Simulation summary

Within DFT-PBEsol, cubic ordered Nb₃In₀.₅Ga₀.₅ (Pm3̄) (-1.2% axial strain in the [111] direction) is found to have a uniaxial stress, positive in tension of -1.178 GPa.
Within rVV10, cubic C₄H₆AuF₆N₂P (Pa3̄) (-1% axial strain in the [110] direction) is found to have a uniaxial stress, positive in tension of -0.170 GPa.
Within DFT-PBEsol, tetragonal Hf₃Ba₄O₁₀ (I4/mmm) (-3% axial strain in the [001] direction) is found to have a uniaxial stress, positive in tension of -7.965 GPa.
Within DFT-PBEsol, KLiZnO2 (C2/m) (+2.4% uniaxial strain along [001]) is found to have a uniaxial stress, positive in tension of 2.444 GPa.
cubic CoRhMnGe (F4̄3m) (-2% axial strain in the [111] direction) was studied in DFT-r2SCAN, where its uniaxial stress, positive in tension equals -6.295 GPa.
Within DFT-PBEsol, tetragonal Al₃GaPd₄La₂ (P4̄m2) (-3.6% axial strain in the [001] direction) is found to have a uniaxial stress, positive in tension of -2.064 GPa.
Within DFT-r2SCAN, monoclinic FeRuSr₂O₆ (C2/m) (+1% [100] uniaxial strain, lateral dimensions fixed) is found to have a uniaxial stress, positive in tension of 2.887 GPa.
Within DFT-r2SCAN, monoclinic TaBiBa₂O₆ (-4.5% [010] uniaxial strain, lateral dimensions fixed) is found to have a uniaxial stress, positive in tension of -11.04 GPa.
Within DFT-PBEsol, YbPt5 (P6/mmm) (+1.6% uniaxial strain along [0001]) is found to have a uniaxial stress, positive in tension of 5.313 GPa.
trigonal Sn₃Pb₃S₄Se₂ (P3m1) (-2% axial strain in the [112̄0] direction) was studied in r²SCAN+SOC, where its uniaxial stress, positive in tension equals -0.952 GPa.
Within DFT-r2SCAN, cubic CoV (Pm3̄m) (-1.5% axial strain in the [111] direction) is found to have a uniaxial stress, positive in tension of -4.667 GPa.
tetragonal SnInMgSb (P4mm) (-1.5% axial strain in the [001] direction) was studied in DFT-PBEsol, where its uniaxial stress, positive in tension equals -0.492 GPa.